{"compound": "zircon ScVO4", "system": "under uniaxial strain of -2.4% in the [001] direction", "method": "HSE06+BSE", "exciton binding energy (lowest direct state) [eV]": 0.542, "reflectance R at λ = 589 nm [%]": 15.38, "589 nm refractive index": 2.291}
{"compound": "Sc2GaF9", "space_group": "P-3m1, #164", "system": "[0001] axis strained by -3.6%, remaining dimensions unchanged", "method": "HSE06+BSE", "exciton binding energy (lowest direct state) [eV]": 2.667, "spectral position of the lowest-energy bright exciton [eV]": 6.715, "BSE refractive index at 589 nm": 1.511}
{"compound": "CrSCl", "space_group": "P3m1, #156", "system": "4 GPa", "method": "HSE06+BSE", "exciton binding energy (lowest direct state) [eV]": 0.859, "spectral position of the lowest-energy bright exciton [eV]": 2.668}
{"compound": "LaYO3", "space_group": "R-3, #148", "system": "+1.5% (11-20) biaxial strain", "method": "HSE06+BSE", "remark": "doubtful", "exciton binding energy (lowest direct state) [eV]": 0.660, "spectral position of the lowest-energy bright exciton [eV]": 5.234, "BSE refractive index at 589 nm": 2.076}
{"compound": "alpha-KrF2", "system": "2 GPa", "method": "HSE06+BSE", "exciton binding energy (lowest direct state) [eV]": 4.025, "spectral position of the lowest-energy bright exciton [eV]": 2.459}
{"compound": "H4GeNCl3", "space_group": "R3, #146", "method": "HSE06+BSE", "exciton binding energy (lowest direct state) [eV]": 0.670, "spectral position of the lowest-energy bright exciton [eV]": 3.039, "absorption edge at α = 10 μm⁻¹ [eV]": 2.892, "reflectance R at λ = 589 nm [%]": 12.40, "589 nm refractive index": 2.087}
{"compound": "COSe", "space_group": "R3m, #160", "method": "G0W0+BSE", "exciton binding energy (lowest direct state) [eV]": 3.780, "spectral position of the lowest-energy bright exciton [eV]": 6.606, "BSE refractive index at 589 nm": 1.615}
{"compound": "CH4N2Se", "space_group": "P-421m", "method": "HSE06+BSE", "exciton binding energy (lowest direct state) [eV]": 2.202, "spectral position of the lowest-energy bright exciton [eV]": 3.425}
{"compound": "C14H14N4O6", "space_group": "P-1, #2", "method": "HSE06+BSE", "exciton binding energy (lowest direct state) [eV]": 1.470}
{"compound": "C2H6Cl2SO", "space_group": "P21, #4", "method": "HSE06+BSE", "exciton binding energy (lowest direct state) [eV]": 2.509, "spectral position of the lowest-energy bright exciton [eV]": 2.734}
{"compound": "MgH12TeO9", "space_group": "R3, #146", "method": "G0W0+BSE", "exciton binding energy (lowest direct state) [eV]": 1.790, "spectral position of the lowest-energy bright exciton [eV]": 5.580, "BSE refractive index at 589 nm": 1.659}
{"compound": "Mg2YSbO6", "space_group": "R3, #146", "method": "HSE06+BSE", "exciton binding energy (lowest direct state) [eV]": 0.988, "spectral position of the lowest-energy bright exciton [eV]": 4.733, "BSE refractive index at 589 nm": 1.915}
{"compound": "BaBi2Al2O7", "space_group": "R32, #155", "system": "under uniaxial strain of -1% in the [0001] direction", "method": "HSE06+BSE", "exciton binding energy (lowest direct state) [eV]": 0.746, "spectral position of the lowest-energy bright exciton [eV]": 3.903, "BSE refractive index at 589 nm": 2.028}
{"compound": "Y2O2Te", "space_group": "I4/mmm", "system": "+1% biaxial strain in the (110) plane", "method": "HSE06+BSE", "exciton binding energy (lowest direct state) [eV]": 0.325, "spectral position of the lowest-energy bright exciton [eV]": 2.599}
{"compound": "Xe", "space_group": "Fm-3m, #225", "lab value": "Xe (solid, Fm-3m): exciton binding energy = 1 eV (Γ(3/2) exciton series, VUV absorption exciton series), refractive index = 1.443 (at 546.1 nm, solid at the triple point)", "method": "HSE06+BSE", "exciton binding energy (lowest direct state) [eV]": 1.574, "spectral position of the lowest-energy bright exciton [eV]": 5.809, "BSE refractive index at 589 nm": 1.599}
{"compound": "AlSiO3", "space_group": "P-31m, #162", "system": "under uniaxial strain of -2% in the [1-100] direction", "method": "HSE06+BSE", "remark": "doubtful: the reference from which the result counts may be unsound", "exciton binding energy (lowest direct state) [eV]": 1.407}